Computed values

We ran HSE06 on triclinic Ag1 Ga1 Mg1 S1 Se2 (P1, no. 1) and found that its theoretical smallest direct gap is 1.654 eV.

When MgAl2O4 spinel (Fd-3m, no. 227) (under uniaxial strain of -4.5% in the [111] direction, other dimensions fixed) is calculated with SCAN, the theoretical smallest direct gap is 6.335 eV.

We ran HSE06 on cubic As1 Ba3 Br3 (Pm-3m, no. 221) and found that its theoretical smallest direct gap is 1.603 eV.

We ran HSE06+D3(BJ) on C2H3CuClN (P21/m) (on the lattice of C2H3AuClN) and found that its theoretical smallest direct gap is 4.728 eV.